Task: estimate the DFT (PBEsol) result for AlCoGe (P4/nmm).
Answer: near-Fermi-level density of states (DOS, window half-width ≈ 0.4 eV) 0.622 states/eV per atom

Q: What does vdW-DF-C09 give for Ir7Ge2Si2 (P3m1) (on the lattice of Ni7Ge2Si2)?
A: The near-Fermi-level density of states (DOS, window half-width ≈ 0.4 eV) is 0.410 states/eV per atom.

Task: estimate the DFT-LDA result for Au2AgPd4 (C2/c).
Answer: near-Fermi-level density of states (DOS, window half-width ≈ 0.4 eV) 1.102 states/eV per atom

Task: estimate the AM05 result for SnGa5Ba5 (P-6m2).
Answer: near-Fermi-level density of states (DOS, window half-width ≈ 0.4 eV) 0.400 states/eV per atom